formula, space group, functional, remark, result
monoclinic Bi₃SbTe₆, "P2₁/m, monoclinic", "HSE06, with r2SCAN's spin-orbit correction", -, theoretical band gap E_g in the photovoltaic cell 0.56 eV
orthorhombic Y₂ZrN₂S₂, "Pnma, orthorhombic", r2SCAN+rVV10, -, atomic volume 17.7 A^3/atom
AgCuPO4, P21/c, r2SCAN+rVV10, -, largest site-resolved magnetic moment 0.69 μ_B; net magnetization 0.00 T; energy of the lowest non-ferromagnetic order relative to the ferromagnetic state -13.6 meV per magnetic atom
orthorhombic Mn₃Co₂Ga, "Cmmm, orthorhombic", r2SCAN, the magnetic order is undecided, magnetization M 2.13 μB per atom
Sr7Cu4Tc6O21, P2/c, r2SCAN+U, -, atomic volume 12.7 A^3/atom
orthorhombic U₂TiC₂, "Cmce, orthorhombic", r2SCAN, -, magnetization M 0.00 μB per atom
rhombohedral Ta₂Mn₃Al, "R-3m, rhombohedral", r2SCAN, -, ρ 10.65 g/cc; ΔE vs. competing phases 7 meV per atom; E_coh per atom 5.05 eV atom⁻¹; density of states at the Fermi level 0.51 per eV per atom
tetragonal YMo₂N₃, "P4/mmm, tetragonal", r2SCAN, -, formation enthalpy -1.01 eV atom⁻¹
Sr2Os2O7, Fd-3m, r2SCAN, -, magnetization M 0.00 μB per atom
orthorhombic W₂Au₃P₅, "Pmn2₁, orthorhombic", r2SCAN+rVV10, -, atomic volume 17.9 A^3/atom
tetragonal LaZnSiSb, "P-4m2, tetragonal", r2SCAN+rVV10, -, formation enthalpy -0.69 eV atom⁻¹
MnScAlO4, R3m, "r2SCAN+U, by a search for non-collinear orders", -, net moment μ_net with unconstrained spin directions 0.00 μB per formula unit